At the DD-r2SCANH level, C4H6N4O3S2 [P-1, no. 2] ((100) plane strained biaxially by -0.5%) shows a calculated smallest direct gap of 6.219 eV.

At the GGA-PBEsol level, MnScGe [Pnma, no. 62] (remark: not the ground state) shows an energy of formation of -0.57 eV per atom.

At the PET-MAD-S 1.6 (machine-learned potential) level, Hg4SnSeTe4 [I4/mmm, no. 139] shows an elastic constant C44 of 16.73 GPa, a Poisson's ratio (Hill average) of 0.328, a longitudinal speed of sound in a polycrystal of 2.850 km/s, a transverse speed of sound in a polycrystal of 1.443 km/s and an elastic Debye temperature of 158.0 K.

According to MS0, Ga4MoVTa [I-4m2, no. 119] (remark: doubtful: the average over energy may be far from the value at the Fermi level itself, and can even change the other way) has a density of states within about 0.2 eV of the Fermi level of 0.641 states/eV per atom.

According to r²SCAN, Ni2TiHfSi2 [R3m, no. 160] has an energy of formation of -0.83 eV per atom.

According to GGA-PBEsol, Cu2Pd5Mg [I4/mmm, no. 139] has a lowest optical phonon at the zone centre (negative if imaginary) of 101.9 cm⁻¹.

According to GGA-PBEsol, NbTa3Zr2N2 [P4mm, no. 99] ((001) plane strained biaxially by -1.6%) has a density of states within about 0.2 eV of the Fermi level of 0.642 states/eV per atom, an energy relative to the unstrained cell of 8.525 meV/atom and a mean in-plane stress, positive in tension of -5.655 GPa.

At the r²SCAN level, AlGa4Co5 [P4/mmm, no. 123] (-1.5% axial strain in the [110] direction) shows a lattice constant a of 2.819 Å, a lattice constant c of 14.32 Å, a density of 8.763 g/cm³, a mean distance to the nearest neighbour of 2.441 Å, a shortest distance from Co to its first shell of neighbours of 2.437 Å and a longest distance from Co to its first shell of neighbours of 2.472 Å.

At the GGA-PBEsol level, CoGe [P63/mmc] shows a volume of 13.3 Å³ per atom.

At the EAM (force field) level, hexagonal close-packed Mg ((0001) plane strained biaxially by +3%) shows an energy relative to the unstrained cell of 11.17 meV/atom and a mean in-plane stress, positive in tension of 2.498 GPa.

According to optB88-vdW, Mo2W2Se3Te5 [P3m1, no. 156] ((0001) plane strained biaxially by -1.5%) has a calculated band gap of 0.68 eV.

According to GGA-PBEsol, Al5CoRu5Nb [I-4m2, no. 119] has an energy of formation of -0.63 eV per atom.